DFT results

Crystal; Theory; Remark; Unrelaxed work of separation W_sep [J/m²]; Height of the monolayer above the substrate surface [Å]; Work function Φ of the contact [eV]; Vacuum level (VL) shift due to the added sheet [eV]
WSSe monolayer (Se side down) supported on Mg(0001); r2SCAN+rVV10; -; 0.386; 2.94; 3.92; 0.748
monolayer SnO on Cr(110); r2SCAN+rVV10; -; 1.82; 2.45; 5.02; -1.14
PbI2 monolayer supported on Ti(0001); r2SCAN+rVV10; the sheet didn't stay whole; 2.90; 2.26; 4.53; 0.0353
Bi2Se3 monolayer supported on Ti(0001); r2SCAN+rVV10; the sheet didn't stay whole; 5.36; 1.84; 4.46; 0.455